{"formula": "C5 Ga2 Mg2 N10", "sg": "No. 2", "xc": "r²SCANh, of the electrons alone, at long wavelengths", "birefringence": 0.590, "refractive index": 1.904}